DFT results

Crystal	System	Theory	Remark	HOMO energy referenced to vacuum at the atom-bearing face [eV]	LUMO level, with the atom-side vacuum level as zero [eV]
free-standing monolayer 1T-PtSe2 with one Pt vacancy and one adsorbed Au atom	adsorbed from above, 47-atom sheet supercell	HSE06+rVV10 on r2SCAN+rVV10 geometries	the spin state depends on the k-mesh	-5.28	-4.73
single Ti atom on free-standing ML 1T-HfS2 with a top-bottom S vacancy pair at the shortest possible separation	adatom binding site, substrate supercell of 46 atoms	HSE06+rVV10 on r2SCAN+rVV10 geometries	-	-4.81	-4.03
one Bi atom on free-standing monolayer 1H-MoS2 with three empty S columns about one ring	where it lands, in a periodic sheet of 75 atoms	r2SCAN+rVV10	-	-5.61	-5.23
one Ti atom on free-standing monolayer 1H-MoTe2 with one Mo vacancy	where it lands, in a periodic sheet of 62 atoms	HSE06+rVV10 on r2SCAN+rVV10 geometries	-	-4.74	-3.94
one Na atom on free-standing monolayer h-BN with a Stone-Wales defect	where it lands from above, in a periodic sheet of 72 atoms	r2SCAN+rVV10	the atom heals the defect	-3.10	-1.89
one W atom on free-standing monolayer InSe with one Se vacancy in the upper face	where it lands from above, in a periodic sheet of 63 atoms	HSE06+rVV10 on r2SCAN+rVV10 geometries	-	-5.72	-4.43
one Ir atom on a free-standing octahedral (1T) PtSe2 monolayer missing one Se atom from its upper face	adsorbed from above, 47-atom sheet supercell	r2SCAN+rVV10	-	-5.68	-4.79
one Y atom on a free-standing 1H-WS2 monolayer with a top-bottom S vacancy pair at the closest possible separation	adatom binding site, substrate supercell of 79 atoms	HSE06+rVV10 on r2SCAN+rVV10 geometries	-	-4.90	-3.85
one Bi atom on substrate-free monolayer 1H-MoSe2 with one vacant Mo site	adatom binding site, substrate supercell of 80 atoms	r2SCAN+rVV10	-	-4.86	-4.34
one Au atom on substrate-free monolayer 1H-MoTe2 with one vacant Mo site	adatom binding site, substrate supercell of 62 atoms	HSE06+rVV10 on r2SCAN+rVV10 geometries	-	-5.01	-4.26
one Bi atom on free-standing monolayer 1H-WSe2 with one W vacancy	where it lands from above, in a periodic sheet of 80 atoms	r2SCAN+rVV10	-	-4.62	-4.12
one Ir atom on free-standing monolayer h-BN with a single B vacancy, at 6% biaxial tension	adatom binding site, substrate supercell of 71 atoms	HSE06+rVV10 on r2SCAN+rVV10 geometries	-	-5.97	-2.73